{"compound": "tetragonal Pd2Pt2SeS3", "space_group": "P-4m2, #115", "method": "r2SCAN meta-GGA", "average net Bader charge per Pd atom [e]": 0.30, "average net Bader charge per Pt atom [e]": 0.31, "average net Bader charge per Se atom [e]": -0.21, "average net Bader charge per S atom [e]": -0.34}
{"compound": "Bi2NiTeO8", "space_group": "Cmmm", "method": "r2SCAN+U", "average net Bader charge per Bi atom [e]": 2.31, "average net Bader charge per Ni atom [e]": 1.39, "average net Bader charge per Te atom [e]": 3.37, "average net Bader charge per O atom [e]": -1.17}
{"compound": "monoclinic YIrO5", "space_group": "C2/c, #15", "method": "r2SCAN meta-GGA", "average net Bader charge per Y atom [e]": 2.30, "average net Bader charge per Ir atom [e]": 2.51, "average net Bader charge per O atom [e]": -0.96}
{"compound": "rhombohedral Ca3Au8Bi", "space_group": "R3m, #160", "method": "r2SCAN meta-GGA", "average net Bader charge per Ca atom [e]": 1.45, "average net Bader charge per Au atom [e]": -0.54, "average net Bader charge per Bi atom [e]": -0.05}
{"compound": "rhombohedral Sr3Pt7Si2", "space_group": "R-3m, #166", "method": "r2SCAN meta-GGA", "average net Bader charge per Sr atom [e]": 1.40, "average net Bader charge per Pt atom [e]": -1.01, "average net Bader charge per Si atom [e]": 1.45}
{"compound": "tetragonal Y2CuAg", "space_group": "P4/mmm, #123", "method": "r2SCAN meta-GGA", "average net Bader charge per Y atom [e]": 1.54, "average net Bader charge per Cu atom [e]": -1.58, "average net Bader charge per Ag atom [e]": -1.51}
{"compound": "LaCo2BC", "space_group": "Cmcm", "method": "r2SCAN meta-GGA", "average net Bader charge per La atom [e]": 1.60, "average net Bader charge per Co atom [e]": 0.11, "average net Bader charge per B atom [e]": -0.66, "average net Bader charge per C atom [e]": -1.16}
{"compound": "orthorhombic KCaReH9", "space_group": "Pnma, #62", "method": "r2SCAN meta-GGA", "average net Bader charge per K atom [e]": 0.81, "average net Bader charge per Ca atom [e]": 1.48, "average net Bader charge per Re atom [e]": 1.11, "average net Bader charge per H atom [e]": -0.38}
{"compound": "tetragonal SrNi2Sn2O7", "space_group": "I4/mmm, #139", "method": "r2SCAN+U", "average net Bader charge per Sr atom [e]": 1.66, "average net Bader charge per Ni atom [e]": 1.30, "average net Bader charge per Sn atom [e]": 2.61, "average net Bader charge per O atom [e]": -1.35}
{"compound": "orthorhombic PtSiSb", "space_group": "Pbca, #61", "method": "r2SCAN meta-GGA", "average net Bader charge per Pt atom [e]": -1.28, "average net Bader charge per Si atom [e]": 0.93, "average net Bader charge per Sb atom [e]": 0.36}
{"compound": "IrPd2In4", "space_group": "I4/mmm", "method": "r2SCAN meta-GGA", "average net Bader charge per Ir atom [e]": -1.08, "average net Bader charge per Pd atom [e]": -0.67, "average net Bader charge per In atom [e]": 0.60}
{"compound": "hexagonal Y3AlVS7", "space_group": "P63, #173", "method": "r2SCAN meta-GGA", "average net Bader charge per Y atom [e]": 2.05, "average net Bader charge per Al atom [e]": 2.36, "average net Bader charge per V atom [e]": 1.28, "average net Bader charge per S atom [e]": -1.40}
{"compound": "Pd5Sb2", "space_group": "P63cm", "method": "r2SCAN meta-GGA", "average net Bader charge per Pd atom [e]": -0.23, "average net Bader charge per Sb atom [e]": 0.58}
{"compound": "rhombohedral Ga12Al6Sn", "space_group": "R-3m, #166", "method": "r2SCAN meta-GGA", "average net Bader charge per Ga atom [e]": -0.41, "average net Bader charge per Al atom [e]": 0.83, "average net Bader charge per Sn atom [e]": -0.03}
{"compound": "orthorhombic Na2AsTe2", "space_group": "P212121, #19", "method": "r2SCAN+rVV10", "average net Bader charge per Na atom [e]": 0.85, "average net Bader charge per As atom [e]": -0.04, "average net Bader charge per Te atom [e]": -0.83}
{"compound": "monoclinic Na2Sn(CO3)(SO4)", "space_group": "P21/m, #11", "method": "r2SCAN meta-GGA", "average net Bader charge per Na atom [e]": 0.91, "average net Bader charge per Sn atom [e]": 1.50, "average net Bader charge per C atom [e]": 2.35, "average net Bader charge per S atom [e]": 4.06, "average net Bader charge per O atom [e]": -1.39}